Compound  Space group  System  Theory  Result
InAlCl6  C2  freestanding sheet, 1 layer  rVV10  electron affinity 4.42 eV
TaW2Mo  Immm  (010) facet, 4.5 Å film  r²SCAN+SOC  surface energy 3.21 J/m²
Mg3Y3Ir2Al  P31m  -  AM05  average DOS within approximately ±0.4 eV of the Fermi level 0.619 states/eV per atom
CuF3  P6322  neutral V_Cu defect, 24-atom cell, Cu-rich  PBEsol  formation energy 6.45 eV